Computed values

At the BLYP+D3(BJ) level, tetragonal Al3N2P in I-4m2 shows a calculated width of the largest electronic gap close to E_F of 0.412 eV and a calculated energy gap between occupied and unoccupied states of 0.412 eV.
According to B3PW91, tetragonal Rb2MgCl2Br2 in I4/mmm has a calculated width of the largest electronic gap close to E_F of 5.994 eV and a calculated energy gap between occupied and unoccupied states of 5.994 eV.
According to GW (G0W0@r²SCAN), Sb substituting for Si in CaAl2SiO6 in Cc (1 in 4) (remark: doubtful) has a calculated width of the largest electronic gap close to E_F of 2.661 eV.
According to HSE06, orthorhombic Ga2Al3P4Sb in Imm2 has a calculated width of the largest electronic gap close to E_F of 1.374 eV and a calculated energy gap between occupied and unoccupied states of 1.374 eV.
At the r²SCAN+D3(BJ)-ATM level, Nb on the Si site (Nb_{Si}) in thortveitite-type Sc2Si2O7 (substituted fraction x = 1/8) shows a calculated width of the largest electronic gap close to E_F of 4.013 eV and a calculated energy gap between occupied and unoccupied states of 0.729 eV.
According to r2SCAN, rhombohedral magnesium aluminum oxide MgAl10O16 in R3m has a calculated width of the largest electronic gap close to E_F of 5.551 eV and a calculated energy gap between occupied and unoccupied states of 5.551 eV.
According to B3PW91, a neutral vacant Br site (Vac_{Br}) in monoclinic MgMnBi2S4Br2 in C2/m (30-atom supercell) (remark: not the ground state; doubtful: the moment doesn't fit the electron count, so bands are partly filled on this k-mesh) has a calculated width of the largest electronic gap close to E_F of 1.706 eV, a calculated energy gap between occupied and unoccupied states of 0.000 eV, a net spin magnetic moment per cell of 14.5 μB and a maximum spin magnetic moment on a single atom of 4.490 μB.
At the HSE06 level, As substituting for O (site 1 of 5) in Ba2TiSnO6 in Pmm2 (1 in 24) shows a calculated width of the largest electronic gap close to E_F of 1.214 eV, a calculated energy gap between occupied and unoccupied states of 1.214 eV, a net spin magnetic moment per cell of 1 μB and a maximum spin magnetic moment on a single atom of 0.414 μB.
According to HSE06, Ga on the Ge site (Ga_{Ge}) (site 3 of 4) in a sheet of Ge4SSe3 (substituted fraction x = 1/16) has a calculated width of the largest electronic gap close to E_F of 0.574 eV and a maximum spin magnetic moment on a single atom of 0.240 μB.
At the HSE06 level, a neutral vacant Ca site (Vac_{Ca}) (site 1 of 2) in hexagonal Ca3AsP2 in P-62m (36-atom supercell) shows a calculated width of the largest electronic gap close to E_F of 0.785 eV and a calculated energy gap between occupied and unoccupied states of 0.000 eV.
At the PBEsol level, a neutral native K interstitial (K_{i}) in orthorhombic rubidium potassium gold phosphide RbKAuP in Amm2 (32-atom supercell) shows a calculated width of the largest electronic gap close to E_F of 0.883 eV and a calculated energy gap between occupied and unoccupied states of 0.000 eV.
According to DD-r²SCANH, a neutral Se-on-Sb antisite in SbSeCl in P21/m (24-atom cell) (remark: doubtful) has a calculated width of the largest electronic gap close to E_F of 0.750 eV.
According to HSE06, Ge5Se2Te3 in Cm has a calculated width of the largest electronic gap close to E_F of 0.797 eV and a calculated energy gap between occupied and unoccupied states of 0.797 eV.
According to r2SCAN, Sb substituting for Hf in MgV2HfO6 in R3 (1 in 4) has a calculated width of the largest electronic gap close to E_F of 0.452 eV and a calculated energy gap between occupied and unoccupied states of 0.100 eV.
At the HSE06 level, Sc substituting for Pt in PtS in P42/mmc (1 in 16) shows a calculated width of the largest electronic gap close to E_F of 1.381 eV and a calculated energy gap between occupied and unoccupied states of 0.000 eV. Measurements on undoped PtS (P42/mmc) find a band gap of 0.64 eV (thermal gap).
According to HSE06, Be on the Mg site (Be_{Mg}) (site 2 of 2) in monoclinic magnesium cadmium zinc sulfide Mg2Cd3Zn3S8 in Pm (substituted fraction x = 1/4) has a calculated width of the largest electronic gap close to E_F of 2.879 eV and a calculated energy gap between occupied and unoccupied states of 2.879 eV.